crystal  case  theory  remark  Bader charge of Rh (ground state) [e]  Bader charge of Rh (with the core hole, counting its charge) [e]
bare Rh(111)  surface Rh atom (bonded to 9 Rh, and to Cl of the adsorbate; level with the adsorbate-free surface's top heavy atom; one of 3 alike) beside intact adsorbed SiHCl3, coverage 1.01 per nm²  r²SCAN on r²SCAN+rVV10 geometries  at best metastable, as a reacted form is lower  -0.01  -0.12